First-principles data

Q: What does HSE06 hybrid DFT give for V_O filled by one H in low-density amorphous InGaZnO4 (mass density 5.53 g/cm³) (mean over sites) (remark: a learned potential made the glass; not checked against measurements; leaves out levels buried in the valence band, so may be too shallow; some of its traps are shallow in r2SCAN, and may ionise in a larger cell)?
A: The filled Kohn-Sham defect level relative to the conduction band minimum (charge -1) is -1.05 eV.